compound	system	functional	remark	result
(101̄4) surface of NiCl₂	reaction Ni(SMe2)* + 2 Cl* → Ni vacancy + NiCl2(SMe2)(g) at a top Ni atom (originally bonded to 5 Cl), 1.44 nm² cell	ωB97M-V//r2SCAN+rVV10	not checked against measurements	desorption energy of the etch product 3.47 eV
6-cation-layer free-standing (0001) slab of hexagonal wurtzite AlN (P63mc)	2×2 cell, with 2 × (Cl⁻ added on the positive face and H⁺ added on the negative face) per 33 Å² cell	r2SCAN+rVV10	the same calculation in HSE06 missed its lab check; sensitive to the arrangement of H; the k-mesh can miss a band edge	ionisation energy (from the bulk band edge, polarization's positive face) 6.26 eV; ionisation energy (from the bulk band edge, polarization's negative face) 7.35 eV